DFT results

Within v2-sregTM, Ti2Nb2GaC3 (P6_3/mmc) is found to have a N(E) within ~0.4 eV of E_F of 0.443 states/eV per atom.
The (110) surface of MgVO3 (Cmcm) (14.0 Å film) was studied in PBEsol, where its net magnetization equals 0.20 μB per atom.